Calculated properties

Q: What does PBEsol on HSE06 geometries give for a molybdenum atom occupying an aluminum lattice site in alpha-alumina (#167) (charge +2, spin 1/2, about C1 symmetry)?
A: The net spin magnetization summed over all Al sites is 0.03 electrons, the net spin magnetization summed over all Mo sites is 0.73 electrons and the net spin magnetization summed over all O sites is 0.24 electrons.

Task: estimate the PBEsol on HSE06 geometries result for Ca on Al's site next to Ti on Al's site in wurtzite AlN (P63mc) (charge -1, spin 1/2, about Cs symmetry).
Answer: net spin magnetization summed over all Al sites 0.09 electrons, net spin magnetization summed over all Ca sites 0.01 electrons, net spin magnetization summed over all N sites 0.11 electrons and net spin magnetization summed over all Ti sites 0.79 electrons